Compound & Symmetry & Functional & Result \\
\hline
Ca3SbBr3 & #221 & r2SCAN+D3(BJ) & volume 31.8 Å³ per atom \\
ScIn2GaN4 & #156 & DFT-HSE06 & calculated band gap 1.95 eV \\